Simulation summary

Si(100)-(2×1), with one Cl on each dimer atom, one impact of a neutral 15 eV Ar atom, incident along the normal, aimed at a point 0.1 Å from the highest atom, which is Cl, on a line that passes 0.10 Å from Cl 1.9 Å above the top and 0.67 Å from Si at the top, slab at 0 K, at the moment of the greatest force on the projectile | r2SCAN molecular dynamics (remark: one trajectory, not a mean) | projectile force F_proj: 23.0 eV/Å | rNN(projectile–Cl): 1.77 Å | depth of the incident particle beneath the highest host atom (negative when above): -3.46 Å | instantaneous projectile kinetic energy: 3.34 eV
bare W(100), one impact of a neutral 8 eV He atom, incident along the normal, on a line that passes 1.87 Å from W at the top and 1.94 Å from W at the top, slab at 0 K, at the moment of the greatest force on the projectile | r2SCAN molecular dynamics (remark: one trajectory, not a mean) | projectile force F_proj: 17.4 eV/Å | rNN(projectile–W): 1.36 Å | depth of the incident particle beneath the highest host atom (negative when above): 0.19 Å | instantaneous projectile kinetic energy: 0.32 eV